DFT results

## amorphous InGaZnO4 (cooled at 3 K/ps), Zn atom (neighbours O at 1.87, 1.89 and 1.97 Å; nearest metal Ga at 2.95 Å; 2.3 Å from the defect) at an O vacancy (charge +2; the missing O was bonded to 1 In, 1 Ga and 1 Zn; nearest metals Zn at 2.3 Å, Zn at 2.8 Å, Ga at 3.0 Å, Ga at 3.0 Å and In at 3.2 Å)
r2SCAN meta-GGA results
remark: not checked against measurements; a learned potential made the glass; without the cell's charged background, about 0.2 eV higher per unit of positive charge; with the core hole its sign may differ
Zn 1s binding energy shift without final-state effects, relative to the Zn average in the defect-free film: 1.29 eV
initial-state chemical shift of the Zn 1s XPS binding energy from the same atom's defect-free value: 1.01 eV

## c-diindium trioxide, cobalt at an interstitial site
r2SCAN with HSE06 band edges results
remark: a lower state may be missing; such peaks were too low in GaN
luminescence peak if a centre of charge +1 captures a hole radiatively: 1.55 eV

## gaseous [Sb(OSiMe3)3]2
PBE0-D3(BJ) results
minimum Sb-O distance from the central atom to a ligand: 1.928 Å
longest Sb–O distance from central atom to ligand: 1.963 Å
partial charge on the central Sb from IAO population analysis: 1.50 e
net Bader charge on the Sb center: 2.01 e
spacing between the two central atoms: 3.814 Å

## bare Mo(110), reaction NMe3 → C3H8N* + H* (by C-H scission; NMe3 = trimethylamine), 1.12 nm² cell, gas at 10 Pa
transition-state theory on optB88-vdW//r2SCAN+rVV10 results
remark: r2SCAN+rVV10 missed its lab check on sticking probabilities; assumes that the H is carried off
log₁₀ of the net reaction rate per surface site (s⁻¹) at 150 °C, side reactions ignored: 4.5
log₁₀ of the net reaction rate per surface site (s⁻¹) at 250 °C, side reactions ignored: 4.5
log₁₀ of the net reaction rate per surface site (s⁻¹) at 350 °C, side reactions ignored: 4.4
log₁₀ of the net reaction rate per surface site (s⁻¹) at 450 °C, side reactions ignored: 4.1

## elemental tantalum (Ta) (space group Im-3m, No. 229), diffusion of interstitial carbon
RPBE + harmonic transition-state theory on rescaled r2SCAN geometries and vibrations results
remark: the same calculation in r2SCAN missed its lab check on diffusivities
log₁₀[D(100 °C)/(m² s⁻¹)]: -26.4
log₁₀[D(400 °C)/(m² s⁻¹)]: -17.6
log₁₀[D(800 °C)/(m² s⁻¹)]: -13.5
apparent activation energy of the diffusion coefficient at 400 °C: 1.48 eV
log10 of the diffusion pre-exponential factor D0 (m²/s) at 400 °C: -6.5

## CsCl-type NiAl(110) / Si-terminated fluorite CoSi2(111) junction, listed from the bottom up, strained by up to 2.8%, each crystal's close-packed rows turned from the last one's by 9°
r2SCAN + Landauer transport results
remark: this method missed its lab check on sharp joins of pure metals; an idealized interface
specific resistance: 2.65 fΩ m²
mean probability of reflection for electrons arriving from the underlying NiAl: 74.0 %
R̄ for electrons incident from the upper CoSi₂: 68.1 %
Landauer conductance per unit area: 0.2682 ×10¹⁵ S/m²

## gas-phase dissociative electron attachment e⁻ + InH2(NHMe) → InH(NHMe)⁻ + H
B2GP-PLYP-D3(BJ)//ωB97X-D3(BJ) results
remark: not checked against measurements
Eth (thermochemical, 0 K): 1.43 eV

## missing oxygen atom in amorphous In-Ga-Zn oxide with In, Ga and Zn in the atomic ratio 1:1:2, 162-atom model no. 6, EF = E_CBM, chemical potential from ½O₂
HSE06 (relaxed in HSE06) results
remark: a learned potential made the glass; not checked against measurements
E_form,min + E_mig (long-range), charge +2: 3.85 eV

## zinc- and zirconium-codoped wurtzite AlN, with 8.33% and 8.33% of cation sites occupied, respectively, (0001) film, -2% epitaxial strain, one Al₄₀Zn₄Zr₄N₄₈ SQS supercell
r2SCAN+rVV10 results
mean basal-plane Born effective charge of N (⊥ c): -2.62 e
mean Z*zz of N (z ∥ c): -2.79 e

## a-HfF₄, reaction Hf(acac)2* + F* + Sn(acac)2(g) → Hf(acac)3* + SnF(acac)(g) at a top Hf atom (originally bonded to 6 F), lateral cell area of 1.39 nm²
r2SCAN+rVV10 results
remark: not checked against measurements; a state may be metastable; crowded by its periodic images; includes a rearrangement of the surface; one site of one small amorphous model
reaction energy ΔE for taking up the ligand: 0.20 eV

## amorphous Ga-Zn oxide (Ga:Zn = 1:1), O atom (neighbours Ga at 1.80 Å (which has 4 O), Zn at 1.94 Å (5 O), Zn at 1.96 Å (4 O)), defect-free, quenched sample 2
r2SCAN meta-GGA results
remark: not checked against measurements; a learned potential made the glass
O 1s binding energy shift without final-state effects, relative to the O average in the defect-free film: -0.35 eV

## reaction SiHF₃(g) + e⁻ → SiF₃(g) + H⁻(g)
ωB97M-V//ωB97X-D3(BJ) results
remark: not checked against measurements
Eth (thermochemical, 0 K): 3.52 eV